Crystal & System & Theory & Shortest Hf–Cl bond distance [Å] & Largest hafnium–chlorine bond distance [Å] & Shortest Hf–O(hydroxide) distance [Å] & max. hafnium–hydroxide bond length r(Hf–OH) [Å] & Hf–OH2 bond length [Å] \\
\hline
HfCl2(OH)3(H2O)⁻ (aq) & singlet octahedral complex & B3LYP-D4/C-PCM with no outer waters & 2.576 & 2.591 & 2.012 & 2.022 & 2.340 \\